ZrRu2Be [Fm-3m], wavelength: 633, thickness: 10 / r2SCAN / smallest principal plasma frequency ħω_p 5.06 eV / reflectivity at 633 nm 57 % / localised surface plasmon Q factor (−ε1/ε2) for 633 nm light 0.38 / L* 76 / a* 5 / b* component in CIE L*a*b* color space 9